Simulation summary

Calculations on the ion-pair process e⁻ + Ni(CO)2(OH2) → [Ni(CO)(OH2)]⁻ + [CO]⁺ + e⁻ (gas phase) with CCSD(T)//ωB97X-D3(BJ) (remark: not checked against measurements; some of this molecule's thresholds have a large triples correction; spin-contaminated) yield a thermochemical threshold energy at 0 K of 15.13 eV.

Calculations on the gas-phase dissociative ionization e⁻ + InMe2(AsH3) → InMe(AsH3) + CH3⁺ + 2 e⁻ with B2GP-PLYP-D3(BJ)//ωB97X-D3(BJ) (remark: not checked against measurements) yield a thermochemical threshold energy at 0 K of 10.82 eV.

With r2SCAN-D4//ωB97X-D3(BJ), we obtain for dissociative electron capture by gaseous AlH2 to give AlH + H⁻ (remark: not checked against measurements) a thermochemical threshold energy at 0 K of 1.63 eV.

With PBE0-D3(BJ)//ωB97X-D3(BJ), we obtain for the gas-phase dissociative ionization e⁻ + TiCpBr3 → TiBr3⁺ + Cp + 2 e⁻ (remark: not checked against measurements) a thermochemical threshold energy at 0 K of 11.82 eV.

With ωB97M-V//ωB97X-D3(BJ), we obtain for the gas-phase dissociative ionization e⁻ + Zr(OMe)3(SMe) → Zr(OMe)3⁺ + SMe + 2 e⁻ (remark: not checked against measurements) a thermochemical threshold energy at 0 K of 9.50 eV.

Calculations on the gas-phase dissociative ionization e⁻ + GaCl2(OSiMe3) → GaCl(OSiMe3) + Cl⁺ + 2 e⁻ with ωB97M-V//ωB97X-D3(BJ) (remark: not checked against measurements) yield a thermochemical threshold energy at 0 K of 17.21 eV.

Calculations on the gas-phase dissociative ionization e⁻ + AlCl2(OPh) → AlCl(OPh)⁺ + Cl + 2 e⁻ with PBE0-D3(BJ)//ωB97X-D3(BJ) (remark: not checked against measurements) yield a thermochemical threshold energy at 0 K of 12.42 eV.

With PBE0-D3(BJ)//ωB97X-D3(BJ), we obtain for the gas-phase dissociative electron attachment e⁻ + BMe(OMe)2 → BMe(OMe) + OCH3⁻ (remark: not checked against measurements) a thermochemical threshold energy at 0 K of 4.10 eV.

Calculations on the gas-phase ion-pair dissociation e⁻ + CoH(CO)3 → Co(CO)3⁺ + H⁻ + e⁻ with ωB97M-V//ωB97X-D3(BJ) (remark: not checked against measurements; unsure, as CCSD(T) disagrees) yield a thermochemical threshold energy at 0 K of 8.32 eV.

Calculations on the gas-phase ion-pair formation e⁻ + 1,4-C6H4(NH2)2 → C6H6N⁺ (SMILES Nc1cc[c]cc1) + NH2⁻ + e⁻ (parent molecule: 1,4-diaminobenzene) with B2GP-PLYP-D3(BJ)//ωB97X-D3(BJ) (remark: not checked against measurements) yield a thermochemical threshold energy at 0 K of 11.40 eV.

Calculations on the gas-phase dissociative ionization e⁻ + InCp → In + Cp⁺ + 2 e⁻ with B2GP-PLYP-D3(BJ)//ωB97X-D3(BJ) (remark: not checked against measurements) yield a thermochemical threshold energy at 0 K of 11.52 eV.

With PBE0-D3(BJ)//ωB97X-D3(BJ), we obtain for I⁺ fragment ion production via e⁻ + SeI3 → SeI2 + I⁺ + 2e⁻ in the gas phase (remark: not checked against measurements) a thermochemical threshold energy at 0 K of 10.94 eV.

With CCSD(T)//ωB97X-D3(BJ), we obtain for the gas-phase dissociative electron attachment e⁻ + GeMeF2 → GeF2 + CH3⁻ (remark: not checked against measurements) a thermochemical threshold energy at 0 K of 0.93 eV.

Calculations on gas-phase dissociative attachment (e + AlH(AsH3) → AsH3 + AlH⁻) with B2GP-PLYP-D3(BJ)//ωB97X-D3(BJ) (remark: not checked against measurements; the neutral has a lower form) yield a thermochemical threshold energy at 0 K of 0.08 eV.

With r2SCAN-D4//ωB97X-D3(BJ), we obtain for electron-impact cracking of CHF3 gas to CF3⁺ + H + 2e⁻ a thermochemical threshold energy at 0 K of 13.38 eV.

With PBE0-D3(BJ)//ωB97X-D3(BJ), we obtain for the gas-phase dissociative ionization e⁻ + RhMe(CO)3 → RhMe(CO)2 + CO⁺ + 2 e⁻ (remark: not checked against measurements) a thermochemical threshold energy at 0 K of 15.53 eV.